We ran LAK on r²SCAN geometries on an O atom (bonded to 2 In and 1 Ga; 3.35 Å from the defect) at an O vacancy holding one H (charge -1; as H on metal; the missing O was bonded to 1 In, 2 Ga and 1 Zn; nearest metals Zn at 1.6 Å, In at 2.0 Å, Ga at 2.3 Å, In at 3.2 Å and Ga at 3.4 Å) in amorphous InGaZnO4 of low density (5.24 g/cm³) (remark: such values missed their lab check; a learned potential made the glass; it may ionize in a larger cell; metals trap two of the electrons, and in HSE06 such forms are almost never as stable as charge +1) and found that its NQCC C_Q for ¹⁷O is 5.75 MHz.